DFT results

Crystal & System & Method & Remark & Result \\
\hline
α-cristobalite SiO2(101) with 2.4 OSiMe3 and 2.4 OH per nm² & C atom (in a molecule with no bond to the surface; bonded to 3 H and N; one of 8 alike) of intact adsorbed Zr(NMe2)4, coverage 0.61 per nm² & r2SCAN on r2SCAN+rVV10 geometries & one of several forms of this termination & ground-state QTAIM charge of C 0.41 e; net Bader charge of the core-ionized carbon atom, core-hole charge included -0.74 e; screening electrons gained by the adsorbate with the core hole (Bader count, which overstates charge transfer) 0.05; range of initial-state C 1s core-level shifts among like atoms (max − min) 0.35 eV \\
(111) surface of TiN with a full NH overlayer where the next nitrogen layer would lie & C atom (bonded to H, O and 2 C) of intact adsorbed AlMe2(OiPr), coverage 1.08 per nm² & r2SCAN on r2SCAN+rVV10 geometries & an idealized termination; the hole is probably overscreened in this small cell & net Bader charge of the core-ionized carbon atom, core-hole charge included -0.52 e; screening electrons gained by the adsorbate with the core hole (Bader count, which overstates charge transfer) 0.34 \\